With PBEsol, we obtain for the band of the bend of OH bonded to Si (mixed with the Si-O stretch of OH bonded to Si; 2 modes per cell) at the reacting site after the step O-H* + O-HfI3* → (O)2HfI2* + HI (earlier: HfI4 binds at O-H and loses I as HI) on amorphous SiO₂ with 4.1 OH/nm² (supercell cross-section 1.5 nm²) (remark: not checked against measurements; one small patch, and a learned potential made the glass; the product may have lower forms; less sure, as it couples to atoms that were held) an infrared intensity (per cell, field normal to the surface) of 35 km/mol.